Calculated properties

ordered Zr₀.₅Ti₀.₅Fe (P4/mmm) by r²SCAN => heat of formation -0.07 eV atom⁻¹